First-principles data

PET-OMAD-S (machine-learned potential) predicts that TiNbSi4 (titanium niobium silicide) (space group Amm2, #38) has an isotropic shear modulus μ (Hill approximation) of 90.33 GPa and a Young's modulus E in the Hill approximation of 224.1 GPa.
PET-OMAD-S (machine-learned potential) predicts that AgBiV4O12 (silver bismuth vanadium oxide) (space group P-1, #2) has an isotropic shear modulus μ (Hill approximation) of 25.44 GPa, a Young's modulus E in the Hill approximation of 63.44 GPa, a ν (Hill average) of 0.247, an isotropic aggregate V_P of 4.139 km s⁻¹, an aggregate shear-wave velocity V_S of 2.399 km s⁻¹ and a Debye temperature from elastic constants of 322.3 K.
PET-MAD-S 1.6 (machine-learned potential) predicts that GaIn5P5Sb (space group P3m1, #156) has an isotropic shear modulus μ (Hill approximation) of 28.58 GPa, a Young's modulus E in the Hill approximation of 74.26 GPa, an elastic stiffness c11 of 98.92 GPa, an elastic stiffness c12 of 44.87 GPa, an elastic stiffness c13 of 34.68 GPa and an elastic stiffness c33 of 129.5 GPa.
SevenNet-0 (machine-learned potential) predicts that ScGa2Al3N6 (scandium gallium aluminum nitride) (space group C2/m, #12) has an isotropic shear modulus μ (Hill approximation) of 144.8 GPa, a Young's modulus E in the Hill approximation of 358.2 GPa, a ν (Hill average) of 0.237, an isotropic aggregate V_P of 8.948 km s⁻¹, an aggregate shear-wave velocity V_S of 5.255 km s⁻¹ and a Debye temperature from elastic constants of 827.0 K.
PET-OMat-S (machine-learned potential) gives InGa2N3 (indium gallium nitride) (space group P3m1, #156) an isotropic shear modulus μ (Hill approximation) of 83.32 GPa, a Young's modulus E in the Hill approximation of 209.6 GPa, an elastic stiffness c11 of 267.1 GPa, an elastic stiffness c12 of 82.32 GPa, an elastic stiffness c13 of 69.41 GPa and an elastic stiffness c33 of 322.2 GPa.
GGA-PBEsol predicts that antiperovskite Sr3PbO (space group Pm-3m) (remark: doubtful) has an isotropic shear modulus μ (Hill approximation) of 35.41 GPa, a Young's modulus E in the Hill approximation of 84.60 GPa, an elastic stiffness c11 of 85.51 GPa, an elastic stiffness c12 of 26.51 GPa, an elastic stiffness c44 of 40.01 GPa and a ν (Hill average) of 0.195.
MACE-MPA-0 (machine-learned potential) gives Sr2TiNbO6 (strontium titanium niobium oxide) (space group P4/mmm, #123) an isotropic shear modulus μ (Hill approximation) of 90.19 GPa, a Young's modulus E in the Hill approximation of 230.5 GPa, an elastic stiffness c11 of 331.1 GPa, an elastic stiffness c12 of 92.76 GPa, an elastic stiffness c13 of 97.53 GPa and an elastic stiffness c33 of 318.7 GPa.
GGA-PBEsol gives In5Sb3As2 (space group I-4m2) an isotropic shear modulus μ (Hill approximation) of 22.00 GPa, a Young's modulus E in the Hill approximation of 57.02 GPa, an elastic stiffness c11 of 80.68 GPa, an elastic stiffness c12 of 23.72 GPa, an elastic stiffness c13 of 36.53 GPa and an elastic stiffness c33 of 65.00 GPa.
PET-OMat-S (machine-learned potential) gives Sc2TiNbAg4 intermetallic (space group Pmm2, #25) an isotropic shear modulus μ (Hill approximation) of 32.21 GPa, a Young's modulus E in the Hill approximation of 86.69 GPa, a ν (Hill average) of 0.346, an isotropic aggregate V_P of 4.317 km s⁻¹, an aggregate shear-wave velocity V_S of 2.096 km s⁻¹ and a Debye temperature from elastic constants of 263.9 K.
GGA-PBEsol gives CuAu-I ordered InGaAs2 (space group P-4m2) (remark: doubtful) an isotropic shear modulus μ (Hill approximation) of 30.20 GPa, a Young's modulus E in the Hill approximation of 77.84 GPa, an elastic stiffness c11 of 102.4 GPa, an elastic stiffness c12 of 34.18 GPa, an elastic stiffness c13 of 46.76 GPa and an elastic stiffness c33 of 92.64 GPa.
MACE-MPA-0 (machine-learned potential) predicts that B1 InSe has an isotropic shear modulus μ (Hill approximation) of 16.20 GPa, a Young's modulus E in the Hill approximation of 42.03 GPa, an elastic stiffness c11 of 69.11 GPa, an elastic stiffness c12 of 17.19 GPa and an elastic stiffness c44 of 11.70 GPa.
GFN1-xTB (tight binding) predicts that ordered AlP0.5As0.5 (space group Ima2, #46) has an isotropic shear modulus μ (Hill approximation) of 33.42 GPa, a Young's modulus E in the Hill approximation of 86.36 GPa, a maximum zone-centre phonon frequency ω_max of the modelled cell of 388.8 1/cm and an energy relative to the R3m ordering of -1.144 meV atom⁻¹.
r2SCAN+D3(BJ) gives ordered GaAs0.5Sb0.5 (space group P-4m2, #115) (lattice fixed to that of In2AsSb) an isotropic shear modulus μ (Hill approximation) of 27.63 GPa, a Young's modulus E in the Hill approximation of 56.97 GPa, an elastic stiffness c11 of 58.75 GPa, an elastic stiffness c12 of -2.71 GPa, an elastic stiffness c13 of 3.96 GPa and an elastic stiffness c33 of 54.31 GPa.
PET-MAD-S 1.6 (machine-learned potential) gives Ga2InP2As (space group Imm2, #44) an isotropic shear modulus μ (Hill approximation) of 39.84 GPa and a Young's modulus E in the Hill approximation of 100.2 GPa.
GGA-PBE predicts that cubic perovskite GeTiO3 has an isotropic shear modulus μ (Hill approximation) of 82.67 GPa, a Young's modulus E in the Hill approximation of 215.3 GPa, an elastic stiffness c11 of 311.4 GPa, an elastic stiffness c12 of 116.9 GPa and an elastic stiffness c44 of 74.16 GPa.
In experiments on CuCl (F-43m), the shear modulus is 8.9 GPa, the Young's modulus is 24.8 GPa, the Poisson's ratio is 0.396 (zincblende, Hill average from single-crystal stiffnesses, ultrasonic pulse), the longitudinal speed of sound is 3.512 km/s (zincblende, Hill average from single-crystal stiffnesses, ultrasonic pulse) and the transverse speed of sound is 1.456 km/s (zincblende, Hill average from single-crystal stiffnesses, ultrasonic pulse). CHGNet 0.3.0 (machine-learned potential) gives nantokite (CuCl) (input structure in space group R3m) an isotropic shear modulus μ (Hill approximation) of 5.39 GPa, a Young's modulus E in the Hill approximation of 15.71 GPa, an energy relative to wurtzite of -1.77 meV atom⁻¹, a ν (Hill average) of 0.458, an isotropic aggregate V_P of 4.076 km s⁻¹ and an aggregate shear-wave velocity V_S of 1.136 km s⁻¹.